Computed values

[DFT (r2SCAN)] orthorhombic LaPu2N4 (Cmc2_1): valence-band effective DOS at 300 K = 3e+20 per cm³, energy separation to the next valence band of the same spin = 0.00 eV, E_VBM − E_VBM(opposite spin) = 0.51 eV
[DFT (r2SCAN)] monoclinic SrMg9In3 (C2/m): average volume of strontium atoms by Bader partitioning = 22.9 Å^3, average volume of magnesium atoms by Bader partitioning = 14.0 Å^3, average volume of indium atoms by Bader partitioning = 53.8 Å^3
[r2SCAN+rVV10] K3TaS4 (Pnma): pressure coefficient of the band gap dE_g/dP = -16.7 meV/GPa, calculated volume deformation potential of the band gap aV = 0.36 eV, calculated slope of the minimum direct gap vs. ln(V/V0) = 0.36 eV, B = 21.3 GPa
[DFT (r2SCAN)] hexagonal SrCu2 (P6/mmm): Sr 4d partial density of states at the Fermi level per eV per Sr atom = 0.43, Cu 3d partial density of states at the Fermi level per eV per Cu atom = 0.058